DFT-HSE06 run on SnPb5S3TeSe2 in Cm finished: median ħω of optical transitions = 3.054 eV
DFT-PBEsol run on Ba6Sr8Ni in R-3 finished: bulk modulus B = 12 GPa